a short-circuited Al(111)/wurtzite Al0.67Sc0.33N(0001)/Al(111) capacitor (8 cation planes thick, ordered alloy with zigzag chains of the rarer cation, fcc Al strained to fit the film, abrupt single-domain model, with 1/3 N removed and 1/3 O added for each outermost cation at its top interface, polarized away from the top interface) was studied in r2SCAN+rVV10 (remark: not checked against measurements; an electrode reconstructed in the reference capacitor; includes any change in the interface's reconstruction), where its energy change from the stoichiometric interface (relative to N2 and O2 at 0 K, uncorrected) equals -3.08 eV per N replaced.